Calculated properties

Compound & measured & Method & Remark & Valence offset (film less substrate) [eV] & Conduction offset (film less substrate) [eV] \\
\hline
Pnnm PtO2 (110)/Pn-3m SiC2N4 (110) interface & - & r2SCAN+rVV10 with HSE06 band edges & - & -0.666 & -4.12 \\
F-43m ZrCoBi (110)/P21/c As2Se3 (010) interface & - & r2SCAN+rVV10 with HSE06 band edges & - & 0.528 & -0.141 \\
I-42d AgAlS2 (101)/P-421m BaTe3 (001) interface & - & r2SCAN+rVV10 with HSE06 band edges & - & -0.250 & 1.56 \\
F-43m InP (110)/F-43m GaAs (110) interface & the interface of InP with GaAs: conduction band offset 0.43 eV (in size) & r2SCAN+rVV10 with HSE06 band edges & - & -0.382 & -0.306 \\
P-3m1 Ho2O2Se (01-11)/Im-3 CoSb3 (110) interface & - & r2SCAN+rVV10 with HSE06 band edges & 4f levels left out & -1.12 & 1.05 \\
Pnma NdScO3 (001)/I-42d CuInSe2 (110) interface & - & r2SCAN+rVV10 with HSE06 band edges & 4f levels left out & -2.07 & 3.31 \\
Fd-3m ZnGa2O4 (111)/I41/amd YPO4 (110) interface & - & r2SCAN+rVV10 with HSE06 band edges & - & 1.38 & -2.08 \\
F-43m AlAs (110)/Ia-3 In2O3 (110) interface & - & r2SCAN+rVV10 with HSE06 band edges & - & 2.39 & 1.77 \\